Calculated properties

Ta3Nb4 (I4/mmm), (110) surface, 11.6 Å film by r2SCAN+SOC (remark: doubtful: it includes the strain energy of another functional's geometry) → surface energy per unit area 2.37 J m⁻²
Au4Ag3Al (P4/mmm, No. 123), (110) surface, 10.5 Å thick by EAM (force field) → surface energy per unit area 1.03 J m⁻²
Hf2AsP (P63/mmc, No. 194), (11-20) surface, 9.2 Å thick by PBEsol → surface energy per unit area 1.95 J m⁻²
Sr2PdAg (Fm-3m), (110) surface, 7.9 Å film by PET-MAD-S 1.6 (machine-learned potential) → surface energy per unit area 0.62 J m⁻²